Computed values

When Nb8Au(100) (No. 139) (film 14.5 angstroms in thickness) is calculated with DFT (r2SCAN), the DOS near EF (about ±0.2 eV) is 1.061 states/eV per atom.

We ran DFT (r2SCAN) on ZrMo4(100) (No. 87) (film 3.6 angstroms in thickness) and found that its DOS near EF (about ±0.2 eV) is 1.034 states/eV per atom.

We ran SG4 on InSnBi (F-43m) and found that its DOS near EF (about ±0.2 eV) is 0.355 states/eV per atom and its mean carrier speed at the Fermi energy is 6.664 10⁵ m/s.

When Y4Rh2Au(10-11) (No. 166) (film 4.1 angstroms in thickness) is calculated with hybrid DFT (HSE06) (remark: doubtful), the DOS near EF (about ±0.2 eV) is 0.812 states/eV per atom.

When a (110) film of IrRh4 (about 8 Å thick ({210} on the underlying cubic axes)) is calculated with DFT-LDA, the DOS near EF (about ±0.2 eV) is 1.369 states/eV per atom.

We ran DFT (r2SCAN) on the (110) surface of ScZrRuFe (F-43m) (6.7 Å film) and found that its DOS near EF (about ±0.2 eV) is 0.908 states/eV per atom, its spin polarization ratio near the Fermi energy is -41.26 % and its maximum site-projected spin moment is 2.536 μ_B.

When ZrMo2SiC4 (No. 156) is calculated with HISS+SOC, the DOS near EF (about ±0.2 eV) is 0.234 states/eV per atom.

When La6RhCo (No. 148) is calculated with DFT (PBEsol), the DOS near EF (about ±0.2 eV) is 1.135 states/eV per atom, the G_Hill is 14.30 GPa, the VRH-averaged elastic modulus E is 37.87 GPa, the c11 is 54.88 GPa, the c12 is 25.91 GPa and the c13 is 24.67 GPa.

When Heusler DyAg2In is calculated with rMS-RPBEl, the DOS near EF (about ±0.2 eV) is 2.208 states/eV per atom, the mean carrier speed at the Fermi energy is 1.467 10⁵ m/s, the spin polarization ratio near the Fermi energy is -81.96 % and the maximum site-projected spin moment is 4.585 μ_B.

When a (010) slab of MgPd3P (≈8-Å-thick layer with the outermost Mg substituted by Li, indices in the ordered crystal's lattice basis) is calculated with DFT (r2SCAN), the DOS near EF (about ±0.2 eV) is 0.541 states/eV per atom.

When VMo2C2(11-20) (No. 166) (film 8.9 angstroms in thickness) is calculated with DFT (r2SCAN), the DOS near EF (about ±0.2 eV) is 0.621 states/eV per atom.

When SrPtGa3(100) (No. 107) (film 6.5 angstroms in thickness) is calculated with hybrid DFT (HSE06) (remark: doubtful), the DOS near EF (about ±0.2 eV) is 0.342 states/eV per atom.